At the WC level, PbCsClI2 (Pmmm, #47) (under 2 GPa) shows a volume of 38 Å³/atom.
According to PET-OMat-S (machine-learned potential), the scandium vanadium silicide ScVSi2 (Pmn21, #31) has a volume of 15 Å³/atom.
According to rigid-ion Morse (force field), Sr2ZrSnO6 (P4mm) has a volume of 14 Å³/atom.
At the rigid-ion Morse (force field) level, ordered Mg0.4Zn0.6O (Cm, #8) (uniaxial [100] strain of +1%) shows a volume of 12 Å³/atom.